{"compound": "CsCl-type RuAl(110) with an ordered adlayer of one H atom per primitive surface cell", "system": "smallest surface unit cell", "method": "r2SCAN", "remark": "the layer's order was imposed", "mean Ru-H bond length between added atoms and substrate [Å]": 1.82}